Calculated properties

1. Ir$_{2}$RuCr [No. 123], 193Ir Mössbauer parameters: r2SCAN iridium isomer shift referenced to metallic iridium 1.00 mm/s
2. IrRuLaP$_{2}$ [No. 119], 193Ir Mössbauer parameters: r2SCAN iridium isomer shift referenced to metallic iridium -0.28 mm/s
3. GaZnIrRu [No. 216], 193Ir Mössbauer parameters: r2SCAN iridium isomer shift referenced to metallic iridium -0.90 mm/s, quadrupole splitting ΔE$_{Q}$ of Ir 0.00 mm/s
4. Ir2PtGe4 [C2/m], 193Ir Mössbauer spectrum: r2SCAN iridium isomer shift referenced to metallic iridium -0.23 mm/s
5. YIr [Pnma], 193Ir Mössbauer spectrum: r2SCAN iridium isomer shift referenced to metallic iridium 1.95 mm/s
6. Zn$_{2}$Ir$_{2}$Th [No. 123], 193Ir Mössbauer parameters: r2SCAN iridium isomer shift referenced to metallic iridium 1.24 mm/s
7. Ir$_{2}$Mg$_{3}$La$_{4}$ [No. 10], 193Ir Mössbauer parameters: r2SCAN iridium isomer shift referenced to metallic iridium 2.41 mm/s
8. IrSrSi$_{3}$ [No. 107], 193Ir Mössbauer parameters: r2SCAN iridium isomer shift referenced to metallic iridium 0.79 mm/s
9. IrCsP$_{4}$O$_{12}$ [No. 4], 193Ir Mössbauer parameters: r2SCAN iridium isomer shift referenced to metallic iridium -2.73 mm/s
10. InIrCoZr [No. 216], 193Ir Mössbauer parameters: r2SCAN iridium isomer shift referenced to metallic iridium 0.53 mm/s
11. IrNbSr [No. 129], 193Ir Mössbauer parameters: r2SCAN iridium isomer shift referenced to metallic iridium 2.72 mm/s
12. IrRh$_{3}$Ca$_{2}$Ge$_{4}$ [No. 115], 193Ir Mössbauer parameters: r2SCAN iridium isomer shift referenced to metallic iridium -0.53 mm/s